When one F atom replacing one O atom in amorphous Ga-Zn oxide (Ga:Zn atomic ratio 1:5) (O site, first-shell Zn at 1.93, 1.95, 1.95 and 2.02 Å in the undefected cell) is calculated with HISS (remark: a learned potential made the glass; not checked against measurements; one site in one model), the reaction energy of filling the O vacancy (negative if favourable) (from ½F2, charge 0 when empty and +1 when filled, Fermi level at the conduction band minimum) is -3.89 eV and the reaction energy of filling the O vacancy (negative if favourable) (from ½F2, charge +2 when empty and +1 when filled, Fermi level at the conduction band minimum) is -6.59 eV. When an O atom (bonded to 2 Ga and 1 Zn; 3.35 Å from the defect) at interstitial H (charge -1; as a hydroxyl; nearest metals Ga at 2.3 Å, Zn at 2.3 Å, In at 2.6 Å, Ga at 2.8 Å and Ga at 3.0 Å) in amorphous In-Ga-Zn oxide (In:Ga:Zn = 1:2:1) is calculated with DFT-r2SCAN (remark: such values missed their lab check; a learned potential made the glass; it may ionize in a larger cell; metals trap two of the electrons, and in HSE06 such forms are almost never as stable as charge +1), the quadrupole coupling C_Q of ¹⁷O is 4.22 MHz and the field-gradient asymmetry η is 0.09.